Cu24 Li5 Pt1 Zr6 (P-4m2), (103) surface plane
functional: DFT (PBEsol)
surface energy: 1.68 J/m²